First-principles data

| crystal | symmetry | system | theory | remark | result |
|---|---|---|---|---|---|
| zinc-blende GaP | F-43m | Cr on Ga's site, charge -2, spin 5/2, about Td symmetry, nucleus: Cr with 4 P at 2.40 Å, part of the defect and with the most spin | PBEsol on HSE06 geometries | not checked against measurements | ⁵³Cr quadrupolar coupling constant C$_Q$ 0.00 MHz |
| orthorhombic (Pca2_1) Hf$_{0.5}$Zr$_{0.5}$O$_2$(001) ferroelectric capacitor with O-terminated RuO$_2$(100) electrodes at zero bias | - | 8 cation planes thick, ordered alloy, rutile RuO2 strained to fit the film, abrupt single-domain model, polarization counted from cubic fluorite, with 1/2 O removed and 1/2 N added for each outermost cation at its top interface, polarized away from the top interface, at the interface that the polarization points away from | r²SCAN+rVV10 | not checked against measurements; an electrode reconstructed | Zr(film)–Ru(electrode) contacts per unit interface area 6.3 per nm²; length of the shortest contact between zirconium in the film and ruthenium in the electrode 3.03 Å; avg. contact length, film Zr to electrode Ru 3.22 Å; Hf(film)–Ru(electrode) contacts per unit interface area 7.6 per nm²; length of the shortest contact between hafnium in the film and ruthenium in the electrode 3.12 Å; avg. contact length, film Hf to electrode Ru 3.32 Å |
| H absorbed interstitially just under the Al-terminated NiAl(100) surface | - | 1.5 H atoms/nm², most stable site up to 2.15 Å deep | rev-vdW-DF2 | - | vertical position of H above the clean surface's outermost atoms -1.37 Å; nearest-neighbor H–Ni distance 1.63 Å; nearest-neighbor H–Al distance 2.03 Å; Bader charge on H -0.65 e |
| amorphous indium zinc oxide with an atomic In:Zn ratio of 1:3 | - | O atom (bonded to 3 In and 1 Zn; 3.05 Å from the defect) at an O vacancy (charge +2; the missing O was bonded to 4 Zn; nearest metals Zn at 1.5 Å, Zn at 1.9 Å, Zn at 2.8 Å, Zn at 2.9 Å and Zn at 3.0 Å) | DFT-r2SCAN | not checked against measurements; a learned potential made the glass; includes a lasting rearrangement of the glass; without the cell's charged background, about 0.2 eV higher per unit of positive charge; with the core hole its sign may differ | initial-state O 1s binding energy relative to the average for oxygen in the defect-free film 0.09 eV; initial-state contribution to the O 1s binding energy shift, referenced to the same atom with no defect present -0.04 eV |
| amorphous In-Ga-Zn oxide (In:Ga:Zn = 3:1:2) | - | O atom (bonded to 1 In, 1 Ga and 2 Zn; 2.72 Å from the defect) at an O vacancy holding one H (charge -1; as H on metal; the missing O was bonded to 1 In and 3 Zn; nearest metals Zn at 1.7 Å, Zn at 1.9 Å, In at 2.0 Å, Zn at 2.1 Å and Zn at 3.3 Å) | DFT-r2SCAN | not checked against measurements; a learned potential made the glass; it may ionize in a larger cell; metals trap two of the electrons, and in HSE06 such forms are almost never as stable as charge +1; without the cell's charged background, about 0.2 eV higher per unit of positive charge; with the core hole its sign may differ | initial-state O 1s binding energy relative to the average for oxygen in the defect-free film 0.08 eV; initial-state contribution to the O 1s binding energy shift, referenced to the same atom with no defect present 0.24 eV |
| H loss from Ta(CH$_3$)$_3$Cl$_2$* to give Ta(CH$_2$)(CH$_3$)$_2$Cl$_2$* and H* on the Al-terminated (110) facet of Al$_3$Ta already carrying 17.2 Al adatoms per nm² | - | 1.4 nm² cell | RPBE//rev-vdW-DF2 | the barrier may be too high, as the path starts above the reactants' lowest state; a lower path, on which other bonds change too, may exist | saddle-point energy with respect to the gaseous reactant 2.26 eV |
| α-As$_2$Te$_3$ | #12 | substitutional Ir impurity at the As site (IrAs), on the 4i site with 6 Te neighbours at a mean 2.87 Å | r²SCAN+rVV10 with HSE06 band edges | a lower state may be missing; this method missed its lab check | only stable charge state q 0.00 e |
| W$_2$C | #162 | substitutional Os impurity at the C site (OsC), the lowest of the inequivalent sites, rich limits set by the pure elements or spontaneous vacancies, ignoring other compounds | PBEsol on r²SCAN geometries | not checked against measurements | dissolution energy of Os from bulk Os (W-rich) 5.19 eV; dissolution energy of Os from bulk Os (C-rich) 5.39 eV |